Calculated properties

[LDA] orthorhombic MgCdSeTe in Pmm2, in the unit cell of MgZnSeTe: calculated band gap = 1.50 eV
[HSE06@PBE] LaLuAl2O6 in R32, +2% uniaxial strain along [0001]: calculated band gap = 7.11 eV
[AM05] orthorhombic ordered Cd0.375Zn0.625 in Pmm2, at p = 6 GPa: calculated band gap = 0.00 eV
[SCAN] monoclinic Ge2Si in C2/m, +1% equibiaxial strain in (001): calculated band gap = 0.54 eV
[PBEsol] rhombohedral Li2TaVO6 in R3, +3% strain along the [0001] axis, no transverse cell relaxation: calculated band gap = 2.41 eV
[HSE06] cubic LiCaTiH6 in F-43m: calculated band gap = 0.00 eV
[r²SCAN] ZnBi2TiO6 in P4/mmm: calculated band gap = 0.00 eV
[HSE06] Sb2Se2Te in R3m, -1% biaxial strain in the (0001) plane (remark: doubtful: the step to a band edge, which was taken from another method's bands, may not hold here): calculated band gap = 0.32 eV